Calculated properties

## CH3-treated Si dangling bond (C3 back-bonded) near the SiO2/4H-SiC interface on the polar faces, 0.8 Å into the 4H-SiC from interface 1, the Si face, (0001), of 4H-SiC against SiO2
r2SCAN results
remark: one site in one model; the site was built around H, so may be tight; a lower structure may be missing; its depth differs with its charge; not checked against measurements
passivation reaction energy (negative if exothermic) exchanging atoms with graphite and H2 molecules (Fermi level at mid-gap of 4H-SiC): -0.47 eV
passivation reaction energy (negative if exothermic) from CH4, releasing 1/2 H2, Fermi level at mid-gap of 4H-SiC: 0.77 eV